Simulation summary

Q: What does vdW-DF give for the (10-10) face of In2GaN3 in #164 (11.0 Å thick layer)?
A: The work function is 4.9 eV.

Q: What does HSEsol give for the (010) surface of TiW3 in Immm (6.6 Å film)?
A: The work function is 5.0 eV.

Q: What does r2SCAN+SOC give for the (11-20) face of V2Ru3Ge2 in #160 (8.3 Å thick layer)?
A: The work function is 4.5 eV.

Task: estimate the LDA result for the (100) face of RuZn3 in #139 (3.7 Å thick layer).
Answer: work function 3.6 eV

Q: What does r2SCAN+D3(BJ) give for a two-dimensional crystal of TaV3Te8 in #166 (2L)?
A: The work function is 5.0 eV.

Task: estimate the HSE06 result for the (11-20) surface of Sr2Ca4La in P3m1 (5.8 Å film).
Answer: work function 2.7 eV

Q: What does LDA give for the (110) face of LaScAl2 in #123 (12.5 Å thick layer)?
A: The work function is 3.5 eV.

Q: What does HSE06 give for the (100) surface of RuRh2Pt in I4/mmm (5.7 Å film)?
A: The work function is 5.0 eV.

Task: estimate the PBEsol result for the (001) face of Nb2VAu2 in #139 (15.2 Å thick layer).
Answer: work function 4.9 eV

Task: estimate the TM result for the (11-20) surface of Nb4InC2P in P-6m2 (8.0 Å film).
Answer: work function 3.8 eV

Q: What does vdW-DF-cx give for the (110) face of Ta2Nb2Mn in #139 (8.9 Å thick layer)?
A: The work function is 4.2 eV.

Q: What does HSE06 give for the (110) face of YSc4 in #139 (4.7 Å thick layer)?
A: The work function is 2.6 eV.

Q: What does LDA give for the (100) face of LaIrAuGa2 in #129 (8.6 Å thick layer)?
A: The work function is 3.9 eV.

Task: estimate the PBEsol result for the (11-20) surface of IrCo2 in P-6m2 (7.8 Å film) (remark: not the ground state).
Answer: work function 4.7 eV

Q: What does TM give for the (001) face of ScRu4Sn6 in #121 (14.6 Å thick layer)?
A: The work function is 4.7 eV.

Task: estimate the LDA result for the neutral tellurium vacancy (next to 1 Mn and 2 Ti) in a sheet of Ti2MnTe6 (27-atom supercell).
Answer: work function 4.9 eV

Q: What does HISS give for a (100) film of Au3SbBi2 (about 14 Å thick ({11-20} on the underlying hexagonal axes)) (remark: doubtful: this k-mesh is coarse for a metal)?
A: The work function is 4.4 eV.

Q: What does r²SCAN give for the (010) face of HgSn3SbAs in #11 (8.2 Å thick layer)?
A: The work function is 4.3 eV.

Q: What does r²SCAN give for the (110) surface of Ti4Mo3 in C2/m (8.0 Å film)?
A: The work function is 3.5 eV.

Task: estimate the vdW-DF3-opt1 result for a (100) thin film of gallium(III) antimonide (about 14 Å thick, with bismuth in place of the outermost antimony).
Answer: work function 4.4 eV

Q: What does r²SCAN give for a (10-10) film of Sr2LaAg6 (about 14 Å thick ({11-20} on the underlying hexagonal axes), with Cu for the outermost Ag)?
A: The work function is 3.0 eV.

Task: estimate the PBEsol result for a (110) thin film of MgPtIn (about 11 Å thick, with gallium in place of the outermost indium).
Answer: work function 3.9 eV

Q: What does r²SCAN give for the (001) surface of Ti4SnTe8 in F-43m (11.2 Å film) (remark: doubtful)?
A: The work function is 4.8 eV.

Q: What does r²SCAN give for the (110) face of CrMnCoSi in #216 (5.9 Å thick layer)?
A: The work function is 4.3 eV.